Simulation summary

When HgZn2Se3 (space group Cc, monoclinic) is calculated with PBEsol, the polycrystalline transverse sound velocity is 1.885 km s⁻¹ and the Debye characteristic temperature from elastic data is 217.4 K.

When the (1 1 0) surface plane of TaWCr2 (space group Fm-3m, cubic) (6.4 Å thick film) is calculated with r2SCAN, the calculated Eg is 0.00 eV.

We ran SevenNet-0 (machine-learned potential) on In_Al in CaAl2Se4 (space group Cccm, orthorhombic) (substituted fraction x = 1/12) and found that its energy of substitution is 1.11 eV.

We ran r2SCAN on Mo_Mn in TiMnCoSn (space group F-43m, cubic) (substituted fraction x = 1/8) and found that its cell length a is 6.055 Å and its per-atom volume change ΔV/V0 is 1.601 %.

We ran r2SCAN on O_N (site 3 of 3) in B3N2P (space group C222, orthorhombic) (substituted fraction x = 1/8) and found that its energy of substitution is -0.60 eV.

We ran HSEsol on Fe_Mn in a sheet of MnS2 (doped with 8.33% iron) and found that its largest atomic spin magnetic moment is 3.458 Bohr magnetons.

When SrSb2O6 (space group C2/m, monoclinic) is calculated with WC, the electron effective mass is 0.40 m_0.

When a neutral N interstitial in SrCaSi (space group P31m) (27-atom cell, from the pure elements) is calculated with PET-OMat-S (machine-learned potential), the ΔEf is -1.26 eV.